Experiment gives MgF2 (P42/mnm) a formation enthalpy of -264 kcal/mol, or -3.82 eV/atom (298 K) and a cohesive energy of 4.8686 eV per atom (single crystal, atomization enthalpy at 298.15 K). When sellaite (MgF$_2$) is calculated with the RPA on formation and cohesion (on r2SCAN's orbitals), the E$_f$ (RPA) is -3.82 eV/atom and the RPA atomization energy per atom is 4.76 eV/atom. We ran r2SCAN on VC7S2 in P3 (remark: the magnetic order is undecided) and found that its total magnetic moment per atom is 0.1 μB per atom.